DFT results

Mg substituting for Rh at the Σ3 (111)[1-10] symmetric tilt grain boundary in CsCl-type RhAl, most stable site, one solute atom per 0.61 nm² by DFT (r2SCAN) -> solute-to-nearest-Rh distance for the Mg solute 2.59 angstrom, solute-to-nearest-Al distance for the Mg solute 2.68 angstrom, site volume of the Mg solute from Voronoi tessellation 15.6 Å^3